First-principles data

compound; symmetry; case; theory; remark; result
[Zr(OH)6]²⁻(aq); -; six-coordinate octahedral, total spin 0; B3LYP-D4/C-PCM with no outer waters; -; "shortest distance from Zr to a coordinated hydroxide oxygen 2.110 Å; greatest zirconium–oxygen distance to coordinated OH⁻ 2.132 Å"
IGZO; P2/m; Se_O, no cation disorder, O site with first shell of 1 Ga + 3 In at mean distance 2.15 Å, net spin moment 0 μB in charge state +4 and 1 μB in charge state +3; DD-r²SCAN; "it has rearranged away from the named sites; one charge is never the lowest (negative U); an unsure charge correction; such barriers missed their lab check, and real ones can be far lower"; classical hole capture barrier at charge +3 from the configuration coordinate diagram 0.00 eV